First-principles data

According to r2SCAN, SnAlAu (space group C2/m) has an average Bader charge of Au of -2.09 e, an average Bader charge of Al of 1.72 e and an average Bader charge of Sn of 0.37 e.